Relaxed structures from a DFT study of the Ga vacancy at the Ga core of the 30° Shockley partial in GaSb (F-43m)

They can include metastable forms and reference structures, such as a clean host or a free molecule. Learned potentials proposed many of the starting structures, and made any amorphous part.

The defect in the perfect supercell (Ga287Sb288, net moment 1 μB), relaxed in r2SCAN:
575
Lattice="22.5373 -21.2484 0 22.5373 21.2484 0 0 0 17.3492" pbc="T T T"
Sb 22.534 -18.596 -0.001
Ga 25.039 -17.709 0
Sb 17.53 -15.055 -0.001
Sb 25.041 -15.052 0
Ga 20.034 -14.168 -0.001
Ga 27.547 -14.165 0.001
Sb 12.522 -11.513 -0.001
Sb 20.035 -11.509 0
Sb 27.55 -11.51 0.002
Ga 15.025 -10.626 -0.001
Ga 22.541 -10.624 0.001
Sb 15.026 -7.967 0
Sb 22.543 -7.966 0.001
Ga 10.013 -7.085 -0.001
Ga 17.531 -7.081 0
Ga 25.052 -7.084 0.001
Sb 10.015 -4.426 -0.001
Sb 17.531 -4.422 0
Sb 25.05 -4.427 0.001
Ga 5.001 -3.543 -0.001
Ga 12.519 -3.539 0
Ga 20.036 -3.537 0.001
Sb 5.005 -0.886 -0.001
Sb 12.52 -0.88 0
Sb 20.034 -0.879 0
Sb 27.553 -0.892 0
Ga 7.509 0.002 0
Ga 15.023 0.008 0
Ga 22.541 0.003 0
Sb 30.053 2.647 -0.001
Sb 7.512 2.659 0.001
Sb 15.023 2.668 0
Sb 22.537 2.66 -0.001
Ga 25.043 3.542 0
Ga 10.015 3.551 0.001
Sb 10.019 6.209 0.001
Sb 25.039 6.198 -0.001
Sb 32.557 6.187 -0.002
Ga 12.519 7.111 0
Ga 27.544 7.08 -0.001
Ga 35.059 7.075 -0.001
Ga 30.046 10.619 -0.001
Ga 36.373 -7.136 2.092
Ga 38.799 -3.564 2.148
Sb 16.255 9.774 2.147
Sb 18.74 13.289 2.139
Ga 21.283 -17.709 2.168
Sb 21.286 -15.052 2.168
Sb 28.798 -15.05 2.17
Ga 16.278 -14.17 2.167
Ga 23.79 -14.165 2.169
Sb 16.278 -11.511 2.168
Sb 23.792 -11.509 2.17
Sb 31.31 -11.503 2.168
Ga 18.783 -10.624 2.169
Ga 26.299 -10.624 2.17
Ga 33.816 -10.604 2.155
Sb 11.268 -7.969 2.168
Sb 18.785 -7.966 2.169
Sb 26.307 -7.969 2.168
Sb 33.824 -7.949 2.159
Ga 13.772 -7.082 2.168
Ga 21.29 -7.08 2.17
Ga 28.82 -7.089 2.162
Sb 36.301 -4.458 2.154
Sb 6.256 -4.429 2.167
Sb 13.773 -4.424 2.168
Sb 21.289 -4.423 2.17
Sb 28.812 -4.433 2.167
Ga 31.324 -3.561 2.155
Ga 8.76 -3.542 2.168
Ga 16.277 -3.537 2.169
Ga 23.796 -3.541 2.169
Sb 1.246 -0.889 2.167
Sb 8.762 -0.884 2.169
Sb 16.277 -0.878 2.168
Sb 23.793 -0.885 2.169
Sb 31.312 -0.901 2.165
Sb 38.812 -0.9 2.164
Ga 3.75 -0.002 2.168
Ga 11.266 0.005 2.169
Ga 18.781 0.009 2.168
Ga 26.3 -0.004 2.168
Ga 33.821 -0.034 2.153
Ga 41.311 -0.008 2.165
Sb 33.814 2.633 2.161
Sb 3.754 2.654 2.169
Sb 11.267 2.663 2.169
Sb 18.778 2.668 2.166
Sb 26.296 2.653 2.168
Sb 41.318 2.651 2.167
Ga 6.257 3.543 2.169
Ga 21.285 3.549 2.168
Ga 28.801 3.535 2.168
Ga 36.313 3.529 2.166
Ga 13.77 3.554 2.168
Sb 13.769 6.212 2.166
Sb 21.28 6.204 2.165
Sb 28.798 6.193 2.168
Sb 36.312 6.191 2.166
Ga 8.764 7.091 2.169
Ga 16.266 7.115 2.159
Ga 23.786 7.086 2.168
Ga 31.302 7.074 2.167
Sb 23.782 9.741 2.164
Sb 31.302 9.733 2.167
Ga 18.762 10.637 2.163
Ga 26.287 10.623 2.167
Ga 33.805 10.62 2.168
Sb 26.285 13.279 2.164
Ga 21.25 14.163 2.155
Ga 28.79 14.162 2.166
Sb 21.272 16.819 2.161
Ga 23.777 17.703 2.165
Sb 22.535 -18.595 4.336
Ga 25.039 -17.708 4.337
Sb 17.531 -15.052 4.337
Sb 25.041 -15.052 4.338
Ga 20.034 -14.165 4.337
Ga 27.546 -14.165 4.338
Sb 12.522 -11.513 4.336
Sb 20.035 -11.508 4.338
Sb 27.55 -11.509 4.339
Ga 15.026 -10.625 4.337
Ga 22.541 -10.622 4.338
Ga 30.056 -10.624 4.336
Sb 15.027 -7.966 4.337
Sb 22.545 -7.966 4.338
Sb 30.059 -7.969 4.339
Ga 10.012 -7.085 4.336
Ga 17.532 -7.079 4.338
Ga 25.053 -7.083 4.337
Ga 32.57 -7.095 4.329
Sb 10.015 -4.427 4.337
Sb 17.531 -4.421 4.338
Sb 25.05 -4.427 4.338
Sb 32.562 -4.435 4.336
Sb 40.057 -4.43 4.327
Ga 35.071 -3.56 4.322
Ga 5.001 -3.544 4.335
Ga 12.518 -3.539 4.337
Ga 20.036 -3.535 4.338
Ga 27.558 -3.548 4.336
Sb 5.004 -0.887 4.336
Sb 12.519 -0.881 4.337
Sb 20.034 -0.877 4.338
Sb 27.553 -0.891 4.337
Sb 35.063 -0.899 4.334
Sb 42.566 -0.89 4.334
Ga 7.508 0.001 4.337
Ga 15.023 0.008 4.337
Ga 22.541 0.003 4.338
Ga 30.06 -0.012 4.334
Ga 37.565 -0.011 4.332
Sb 30.055 2.647 4.336
Sb 37.565 2.649 4.336
Sb 7.511 2.657 4.338
Sb 15.022 2.665 4.337
Sb 22.537 2.66 4.337
Ga 10.014 3.547 4.338
Ga 25.044 3.541 4.338
Ga 32.561 3.524 4.331
Ga 40.067 3.538 4.335
Ga 17.525 3.557 4.334
Sb 10.016 6.203 4.338
Sb 17.521 6.215 4.33
Sb 25.04 6.197 4.336
Sb 32.558 6.186 4.333
Ga 12.519 7.096 4.337
Ga 20.027 7.092 4.334
Ga 27.545 7.079 4.337
Ga 35.06 7.076 4.335
Sb 12.518 9.75 4.332
Sb 20.024 9.746 4.331
Sb 27.543 9.736 4.335
Ga 15.025 10.633 4.334
Ga 22.527 10.627 4.333
Ga 30.047 10.618 4.337
Sb 15.018 13.284 4.329
Sb 22.52 13.282 4.325
Sb 30.046 13.276 4.335
Ga 17.52 14.159 4.327
Ga 25.026 14.164 4.33
Sb 25.033 16.82 4.334
Ga 20.021 17.7 4.332
Ga 22.531 21.245 4.336
Ga 21.283 -17.709 6.505
Sb 21.286 -15.051 6.505
Sb 28.799 -15.05 6.507
Ga 16.279 -14.166 6.505
Ga 23.79 -14.165 6.506
Sb 16.279 -11.508 6.506
Sb 23.792 -11.509 6.507
Sb 31.306 -11.505 6.508
Ga 18.784 -10.621 6.506
Ga 26.298 -10.625 6.508
Sb 11.268 -7.97 6.505
Sb 18.787 -7.964 6.507
Sb 26.302 -7.969 6.509
Sb 33.809 -7.965 6.51
Ga 13.771 -7.082 6.506
Ga 21.294 -7.079 6.508
Ga 28.81 -7.088 6.51
Ga 36.317 -7.089 6.504
Sb 6.255 -4.43 6.504
Sb 13.772 -4.424 6.506
Sb 21.29 -4.422 6.507
Sb 28.807 -4.431 6.508
Sb 36.309 -4.432 6.503
Ga 31.315 -3.553 6.507
Ga 38.814 -3.554 6.503
Ga 8.759 -3.542 6.505
Ga 16.276 -3.536 6.506
Ga 23.798 -3.541 6.508
Sb 1.248 -0.887 6.504
Sb 8.762 -0.885 6.506
Sb 16.276 -0.877 6.507
Sb 23.795 -0.885 6.507
Sb 31.309 -0.894 6.507
Sb 38.813 -0.893 6.503
Ga 3.751 -0.001 6.505
Ga 11.265 0.004 6.506
Ga 18.78 0.012 6.507
Ga 26.302 -0.005 6.507
Ga 33.814 -0.013 6.504
Ga 41.315 -0.006 6.504
Sb 33.811 2.647 6.505
Sb 3.755 2.655 6.506
Sb 11.267 2.66 6.507
Sb 18.776 2.671 6.506
Sb 26.297 2.652 6.506
Sb 41.318 2.653 6.504
Ga 6.258 3.543 6.506
Ga 21.284 3.548 6.506
Ga 28.803 3.533 6.506
Ga 36.314 3.535 6.504
Ga 13.77 3.551 6.506
Sb 13.769 6.206 6.507
Sb 21.28 6.204 6.504
Sb 28.799 6.191 6.505
Sb 36.313 6.194 6.505
Ga 8.765 7.088 6.507
Ga 16.273 7.092 6.506
Ga 23.785 7.086 6.505
Ga 31.305 7.07 6.505
Sb 16.271 9.744 6.506
Sb 23.783 9.741 6.503
Sb 31.303 9.73 6.505
Ga 11.277 10.628 6.508
Ga 18.774 10.629 6.503
Ga 26.287 10.623 6.504
Ga 33.805 10.62 6.505
Sb 18.777 13.284 6.499
Sb 26.282 13.279 6.502
Ga 21.277 14.165 6.501
Ga 28.788 14.162 6.503
Sb 21.278 16.821 6.503
Ga 23.781 17.705 6.504
Sb 22.536 -18.594 8.674
Ga 25.04 -17.707 8.674
Sb 17.531 -15.051 8.673
Sb 25.042 -15.051 8.675
Ga 20.035 -14.165 8.674
Ga 27.547 -14.164 8.676
Sb 12.522 -11.512 8.674
Sb 20.036 -11.507 8.675
Sb 27.551 -11.509 8.676
Ga 15.026 -10.625 8.674
Ga 22.542 -10.622 8.676
Ga 30.058 -10.624 8.68
Sb 15.026 -7.966 8.675
Sb 22.547 -7.965 8.678
Sb 30.063 -7.968 8.681
Ga 10.011 -7.085 8.673
Ga 17.531 -7.079 8.675
Ga 25.056 -7.083 8.681
Ga 32.574 -7.093 8.694
Sb 10.014 -4.427 8.674
Sb 17.531 -4.421 8.675
Sb 25.05 -4.427 8.678
Sb 32.564 -4.434 8.678
Sb 40.058 -4.43 8.678
Ga 35.073 -3.558 8.684
Ga 5.002 -3.543 8.673
Ga 12.518 -3.539 8.675
Ga 20.035 -3.535 8.676
Ga 27.559 -3.548 8.68
Sb 5.005 -0.887 8.674
Sb 12.519 -0.881 8.675
Sb 20.034 -0.877 8.675
Sb 27.554 -0.891 8.678
Sb 35.064 -0.897 8.674
Sb 42.567 -0.889 8.673
Ga 7.508 0.001 8.674
Ga 15.022 0.008 8.676
Ga 22.541 0.003 8.676
Ga 30.061 -0.012 8.679
Ga 37.566 -0.01 8.675
Sb 30.055 2.647 8.677
Sb 7.511 2.658 8.675
Sb 15.022 2.667 8.677
Sb 22.537 2.66 8.675
Sb 37.565 2.65 8.673
Ga 10.014 3.548 8.675
Ga 25.044 3.541 8.675
Ga 32.561 3.525 8.678
Ga 40.067 3.539 8.673
Ga 17.524 3.558 8.679
Sb 10.017 6.204 8.677
Sb 17.521 6.216 8.682
Sb 25.04 6.197 8.674
Sb 32.558 6.186 8.677
Ga 12.52 7.097 8.677
Ga 20.027 7.092 8.675
Ga 27.545 7.08 8.674
Ga 35.06 7.077 8.674
Sb 20.025 9.746 8.675
Sb 27.542 9.736 8.673
Sb 12.52 9.751 8.684
Ga 15.027 10.635 8.678
Ga 22.528 10.627 8.673
Ga 30.047 10.618 8.673
Sb 15.021 13.286 8.679
Sb 22.525 13.282 8.675
Sb 30.045 13.276 8.672
Ga 17.522 14.159 8.671
Ga 25.029 14.164 8.674
Sb 25.035 16.82 8.673
Ga 20.022 17.701 8.673
Ga 22.531 21.246 8.673
Ga 21.284 -17.708 10.842
Sb 21.287 -15.051 10.843
Sb 28.8 -15.048 10.844
Ga 16.279 -14.169 10.842
Ga 23.792 -14.164 10.844
Sb 16.279 -11.51 10.843
Sb 23.794 -11.508 10.844
Sb 31.312 -11.501 10.848
Ga 18.783 -10.623 10.843
Ga 26.302 -10.623 10.846
Sb 11.267 -7.969 10.843
Sb 18.785 -7.965 10.844
Ga 13.771 -7.082 10.843
Ga 21.29 -7.079 10.845
Sb 6.257 -4.429 10.842
Sb 13.772 -4.424 10.843
Sb 21.289 -4.422 10.844
Sb 28.813 -4.432 10.85
Ga 8.76 -3.541 10.843
Ga 16.276 -3.536 10.844
Ga 23.796 -3.541 10.846
Sb 1.248 -0.887 10.842
Sb 8.763 -0.884 10.843
Sb 16.276 -0.878 10.844
Sb 23.794 -0.884 10.844
Sb 31.312 -0.9 10.848
Sb 38.813 -0.898 10.842
Ga 3.751 -0.001 10.842
Ga 11.266 0.006 10.844
Ga 18.78 0.009 10.845
Ga 26.3 -0.004 10.846
Ga 41.312 -0.006 10.842
Sb 33.814 2.636 10.849
Sb 3.755 2.656 10.843
Sb 11.268 2.664 10.845
Sb 18.779 2.667 10.846
Sb 26.296 2.654 10.844
Sb 41.319 2.653 10.841
Ga 6.259 3.544 10.844
Ga 21.285 3.549 10.844
Ga 28.801 3.535 10.845
Ga 36.313 3.531 10.842
Ga 13.77 3.556 10.846
Sb 13.769 6.215 10.849
Sb 21.281 6.204 10.844
Sb 28.798 6.193 10.843
Sb 36.312 6.192 10.843
Ga 8.766 7.093 10.846
Ga 23.786 7.086 10.842
Ga 31.303 7.074 10.843
Sb 23.782 9.742 10.843
Sb 31.302 9.733 10.843
Ga 18.764 10.637 10.841
Ga 26.287 10.623 10.842
Ga 33.805 10.62 10.842
Sb 26.285 13.28 10.842
Ga 21.257 14.164 10.844
Ga 28.79 14.162 10.842
Sb 21.276 16.82 10.843
Ga 23.779 17.704 10.841
Ga 33.818 -10.602 10.862
Sb 26.313 -7.968 10.851
Sb 33.835 -7.948 10.864
Ga 28.828 -7.088 10.86
Ga 36.386 -7.133 10.919
Sb 36.303 -4.455 10.852
Ga 31.326 -3.561 10.859
Ga 38.801 -3.562 10.857
Ga 33.821 -0.031 10.855
Ga 16.266 7.119 10.853
Sb 16.256 9.779 10.868
Sb 18.752 13.289 10.854
Sb 22.536 -18.594 13.011
Ga 25.04 -17.707 13.012
Sb 17.53 -15.054 13.011
Sb 25.044 -15.05 13.012
Ga 20.035 -14.167 13.011
Ga 27.549 -14.163 13.014
Sb 12.521 -11.513 13.011
Sb 20.035 -11.509 13.012
Sb 27.553 -11.507 13.014
Ga 15.025 -10.626 13.011
Ga 22.541 -10.623 13.013
Ga 30.061 -10.618 13.019
Sb 15.026 -7.967 13.012
Sb 22.544 -7.966 13.013
Sb 30.095 -7.966 13.028
Ga 10.013 -7.085 13.011
Ga 17.53 -7.08 13.012
Ga 25.052 -7.083 13.015
Sb 32.587 -4.451 13.018
Sb 10.015 -4.426 13.011
Sb 17.53 -4.422 13.012
Sb 25.05 -4.427 13.014
Sb 40.051 -4.448 13.023
Ga 5.002 -3.543 13.011
Ga 12.518 -3.539 13.012
Ga 20.035 -3.537 13.013
Ga 27.559 -3.549 13.018
Sb 5.006 -0.885 13.011
Sb 12.52 -0.88 13.012
Sb 20.034 -0.879 13.013
Sb 27.553 -0.891 13.014
Sb 35.073 -0.929 13.023
Sb 42.565 -0.892 13.01
Ga 7.51 0.003 13.012
Ga 15.023 0.008 13.013
Ga 22.541 0.003 13.013
Ga 30.061 -0.013 13.016
Ga 37.562 -0.018 13.013
Sb 30.054 2.647 13.013
Sb 37.564 2.647 13.01
Sb 7.513 2.661 13.012
Sb 15.023 2.668 13.013
Sb 22.537 2.66 13.012
Ga 25.043 3.542 13.012
Ga 32.559 3.526 13.013
Ga 40.066 3.534 13.01
Ga 10.017 3.553 13.013
Ga 17.525 3.56 13.014
Sb 10.021 6.212 13.015
Sb 17.52 6.22 13.016
Sb 25.039 6.198 13.012
Sb 32.557 6.188 13.012
Ga 12.521 7.117 13.016
Ga 20.026 7.099 13.012
Ga 27.544 7.081 13.011
Ga 35.059 7.076 13.011
Sb 27.542 9.737 13.011
Sb 12.532 9.777 13.034
Sb 20.017 9.753 13.015
Ga 22.521 10.629 13.01
Ga 30.046 10.619 13.011
Ga 15.011 10.771 13.02
Sb 22.519 13.284 13.012
Sb 30.046 13.277 13.011
Ga 17.399 14.128 12.999
Ga 25.025 14.164 13.011
Sb 25.034 16.82 13.01
Ga 20.01 17.697 13.009
Ga 22.531 21.245 13.01
Ga 32.638 -7.121 13.098
Ga 35.119 -3.611 13.084
Sb 14.855 13.425 13.258
Ga 21.28 -17.715 15.179
Sb 21.284 -15.055 15.18
Sb 28.804 -15.042 15.182
Ga 16.278 -14.171 15.179
Ga 23.79 -14.168 15.181
Sb 16.278 -11.511 15.18
Sb 23.792 -11.51 15.181
Sb 31.323 -11.486 15.184
Ga 18.783 -10.624 15.181
Ga 26.3 -10.624 15.182
Ga 33.814 -10.515 15.186
Sb 11.268 -7.969 15.18
Sb 18.784 -7.966 15.181
Sb 26.306 -7.969 15.183
Sb 34.087 -7.869 15.198
Ga 13.772 -7.083 15.18
Ga 21.29 -7.081 15.182
Ga 28.82 -7.091 15.184
Sb 36.321 -4.727 15.173
Sb 6.257 -4.428 15.179
Sb 13.773 -4.424 15.18
Sb 21.289 -4.423 15.181
Sb 28.816 -4.433 15.183
Ga 31.334 -3.568 15.183
Ga 38.722 -3.596 15.172
Ga 8.761 -3.541 15.18
Ga 16.277 -3.537 15.181
Ga 23.796 -3.542 15.182
Sb 1.247 -0.887 15.179
Sb 8.763 -0.883 15.181
Sb 16.277 -0.878 15.181
Sb 23.794 -0.885 15.181
Sb 31.312 -0.904 15.181
Sb 38.801 -0.918 15.177
Ga 3.752 0 15.18
Ga 11.266 0.006 15.181
Ga 18.781 0.01 15.181
Ga 26.3 -0.004 15.182
Ga 33.819 -0.028 15.18
Ga 41.303 -0.022 15.177
Sb 33.812 2.638 15.18
Sb 41.313 2.643 15.178
Sb 3.757 2.658 15.18
Sb 11.268 2.665 15.181
Sb 18.779 2.668 15.18
Sb 26.296 2.653 15.181
Ga 6.262 3.548 15.181
Ga 28.801 3.535 15.181
Ga 36.312 3.529 15.179
Ga 13.77 3.557 15.181
Ga 21.284 3.55 15.18
Sb 13.77 6.218 15.182
Sb 21.279 6.206 15.18
Sb 28.798 6.193 15.18
Sb 36.312 6.191 15.179
Ga 8.774 7.104 15.183
Ga 16.265 7.128 15.18
Ga 23.784 7.087 15.18
Ga 31.302 7.074 15.18
Sb 23.781 9.743 15.178
Sb 31.302 9.733 15.179
Sb 16.24 9.789 15.18
Ga 26.285 10.623 15.179
Ga 33.805 10.62 15.18
Ga 18.748 10.651 15.178
Sb 18.729 13.304 15.171
Sb 26.285 13.28 15.178
Ga 21.242 14.162 15.176
Ga 28.79 14.163 15.179
Sb 21.272 16.819 15.176
Ga 23.777 17.704 15.178
Sb 14.838 13.409 17.105
Ga 30.057 -10.621 17.347
Sb 30.082 -7.969 17.345
Ga 32.62 -7.128 17.274
Sb 32.584 -4.455 17.347
Sb 40.045 -4.447 17.327
Ga 35.116 -3.62 17.268
Ga 27.559 -3.55 17.347
Sb 35.073 -0.936 17.333
Sb 42.562 -0.894 17.346
Ga 30.061 -0.013 17.346
Ga 37.561 -0.021 17.342
Sb 37.563 2.644 17.347
Ga 32.559 3.526 17.347
Ga 40.066 3.532 17.347
Ga 17.524 3.56 17.347
Sb 17.52 6.22 17.344
Ga 20.026 7.099 17.347
Sb 27.542 9.737 17.347
Sb 12.53 9.768 17.334
Sb 20.017 9.753 17.341
Ga 22.521 10.628 17.346
Ga 15.008 10.759 17.344
Sb 22.518 13.284 17.341
Sb 30.047 13.277 17.347
Ga 17.392 14.131 17.332
Ga 25.025 14.164 17.345
Sb 25.033 16.82 17.346
Ga 20.007 17.694 17.343
Ga 22.529 21.243 17.347
